First-principles data

GeSi₄C₄Sn [Cm], neutral point defect C_Si (4-fold site), 30-atom simulation cell, with respect to the elemental phases by PET-MAD-S 1.6 (machine-learned potential) => defect formation enthalpy ΔHf 4.22 eV
NpLi₂Na₂O₅(010) surface [Cm], 6.7 Å thick film by CHGNet 0.3.0 (machine-learned potential) => surface energy σ 0.32 J/m²
Sr2Cu3ZnSn4 [P-4m2] by GGA-PBEsol => electronic DOS in a window of about ±0.4 eV centered on the Fermi energy 0.355 states/eV per atom
W₃SeS₅ [Cm] by HSE06+D3(BJ) => computed bandgap 1.52 eV
NiRhMg₄(100) surface [I422], 6.2 Å thick film by MACE-MPA-0 (machine-learned potential) => surface energy σ 1.24 J/m²
SnRb₂Te₅ [Fmmm] by HSE06 (remark: doubtful) => computed maximum bandgap in the neighbourhood of the Fermi energy 1.271 eV, computed highest occupied to lowest unoccupied eigenvalue gap 1.271 eV
Ti₃C₂Si [P6₃/mmc], point defect La_Ti (6-fold site), La doping level: 5.56% by r²SCAN => lattice parameter a 3.122 Å, lattice constant c 17.95 Å, average distance from the dopant site to its 6 nearest neighbors 2.442 Å, change in average atomic volume 5.168 %
Sr2Ni [P-1] by GGA-PBEsol => cell volume per atom 34.5 Å3/atom